Calculated properties

TaSn2S3Se3, neutral tin vacancy (V(Sn)) (next to 2 S and 4 Se) in a sheet, 27-atom cell, μ_i = μ_i(pure element)
functional: PET-OMat-S (machine-learned potential)
formation energy: 2.11 eV

FeAl2O4 (Fd-3m), neutral O vacancy, 28-atom cell, from the pure elements
functional: PBEsol
formation energy: 5.92 eV

TiNbCo4 (F-43m, #216), neutral titanium-on-cobalt antisite (Ti(Co)), 24-atom cell, μ_i = μ_i(pure element)
functional: MACE-MPA-0 (machine-learned potential)
formation energy: -0.08 eV

AgTaO3 (R-3c), neutral Ag vacancy, 40-atom cell, from the pure elements
functional: PET-OMat-S (machine-learned potential)
formation energy: -0.20 eV

Cs2Te3 (Cc, #9), neutral tellurium vacancy (V(Te)) (5-fold site), 30-atom host supercell, Cs-rich regime
functional: r2SCAN
remark: doubtful: it includes the strain energy of another functional's geometry
formation energy: 0.09 eV

tetragonal PbTiO3, neutral lead vacancy (V(Pb)), (001) biaxial strain ε = +0.5%, 30-atom cell, relative to the pure elements
functional: PBEsol
remark: doubtful: it includes the strain energy of another functional's geometry
formation energy: 4.61 eV

Li3As (Fm-3m), neutral As vacancy, 64-atom cell, Li-rich
functional: PBE
remark: doubtful
formation energy: 1.12 eV

rock-salt PbTe (Fm-3m, #225), neutral tellurium vacancy (V(Te)), 32-atom host supercell, Te-rich regime
functional: SevenNet-l3i5 (machine-learned potential)
formation energy: 1.54 eV